Computed values

At the r²SCAN level, MgCuZn₂O₄ (space group I4̄2m, No. 121) (external pressure of 4 GPa) shows a lattice constant a of 4.434 Å, a lattice constant c of 9.327 Å, a density of 5.119 g/cm³, a mean distance to the nearest neighbour of 1.951 Å, a shortest distance from Cu to its first shell of neighbours of 1.963 Å and a longest distance from Cu to its first shell of neighbours of 1.963 Å. At the PBEsol level, AgCr₄MnSe₈ (space group F4̄3m, No. 216) ((001) plane strained biaxially by -2.4%) shows a volume of 20.3 Å³/atom. At the r²SCAN level, SnGe₅ (space group Cm, No. 8) (external pressure of 1.5 GPa) shows a lattice constant a of 15.21 Å, a lattice constant b of 4.071 Å, a lattice constant c of 9.747 Å, a density of 5.512 g/cm³, a mean distance to the nearest neighbour of 2.470 Å and a shortest distance from Ge to its first shell of neighbours of 2.418 Å. At the PET-OMat-S (machine-learned potential) level, Ti3Sn (space group Pm-3m) shows a bulk modulus of 95 GPa.